DFT results

Task: estimate the DFT-r2SCAN result for Ge substituting for Ga in rhombohedral InGaZnO4 (IGZO) in R3m, No. 160 (1 in 4).
Answer: substitution energy 2.13 eV

Task: estimate the DFT (LDA) result for the (110) surface of SnP in I4mm (10.8 Å film).
Answer: work function φ 4.48 eV